{"compound": "Pd2Cu3", "space_group": "C2/m, monoclinic", "method": "SG4", "electronic density of states near the Fermi level (within about 0.2 eV) [states/eV per atom]": 0.339}
{"compound": "Ti2PtPdGa2", "space_group": "P-6m2", "method": "TM", "electronic density of states near the Fermi level (within about 0.2 eV) [states/eV per atom]": 0.623}
{"compound": "SrRuP", "space_group": "P4/nmm, tetragonal", "system": "-1.6% equibiaxial strain in (001)", "method": "TM", "electronic density of states near the Fermi level (within about 0.2 eV) [states/eV per atom]": 0.563, "half-trace of the in-plane stress tensor (compression negative) [GPa]": -2.816}
{"compound": "Hf2TaC3", "space_group": "P-3m1", "method": "PBEsol", "electronic density of states near the Fermi level (within about 0.2 eV) [states/eV per atom]": 0.235, "Voigt–Reuss–Hill shear modulus [GPa]": 213.7, "E_Hill [GPa]": 511.3, "elastic modulus C11 [GPa]": 557.0, "elastic modulus C12 [GPa]": 132.7, "elastic modulus C13 [GPa]": 152.7}
{"compound": "Co2Si", "space_group": "Fm-3m", "system": "+2% biaxial strain in the (001) plane", "method": "HSE06", "electronic density of states near the Fermi level (within about 0.2 eV) [states/eV per atom]": 0.514, "spin polarization near E_F [%]": -67.70, "maximum local spin moment [μ_B]": 0.781, "ΔE vs. the undeformed cell [meV atom⁻¹]": 8.512, "half-trace of the in-plane stress tensor (compression negative) [GPa]": 5.663}
{"compound": "TiNbAlC", "space_group": "P-3m1", "method": "mBEEF", "electronic density of states near the Fermi level (within about 0.2 eV) [states/eV per atom]": 0.297}
{"compound": "WMoPt4", "space_group": "P4/mmm, tetragonal", "system": "uniaxial strain ∥ [001]: +0.8%", "method": "LDA", "electronic density of states near the Fermi level (within about 0.2 eV) [states/eV per atom]": 0.671, "ΔE vs. the undeformed cell [meV atom⁻¹]": 0.882, "uniaxial stress σ (positive in tension) [GPa]": 2.663}
{"compound": "TaCoRh2", "space_group": "P4/mmm", "method": "r2SCAN", "electronic density of states near the Fermi level (within about 0.2 eV) [states/eV per atom]": 0.583, "Fermi velocity averaged over the Fermi surface [10⁵ m/s]": 4.316}
{"compound": "LaCo2Ga2", "space_group": "I4/mmm, tetragonal", "method": "HSE06", "electronic density of states near the Fermi level (within about 0.2 eV) [states/eV per atom]": 0.346, "Voigt–Reuss–Hill shear modulus [GPa]": 52.20, "E_Hill [GPa]": 132.3, "elastic modulus C11 [GPa]": 201.8, "elastic modulus C12 [GPa]": 65.92, "elastic modulus C13 [GPa]": 55.22}
{"compound": "LaPdAg2", "space_group": "R3m", "system": "on the lattice of LaPdCu2", "method": "HSE06", "electronic density of states near the Fermi level (within about 0.2 eV) [states/eV per atom]": 0.346, "Fermi velocity averaged over the Fermi surface [10⁵ m/s]": 6.612}
{"compound": "Ca2Rh3Pd", "space_group": "R-3m, rhombohedral", "system": "using the Ca2Rh3Ni cell parameters", "method": "vdW-DF-cx", "electronic density of states near the Fermi level (within about 0.2 eV) [states/eV per atom]": 0.749}
{"compound": "CaZn2GaAl", "space_group": "Imm2, orthorhombic", "system": "using the LaZn2GaAl cell parameters", "method": "WC", "electronic density of states near the Fermi level (within about 0.2 eV) [states/eV per atom]": 0.329}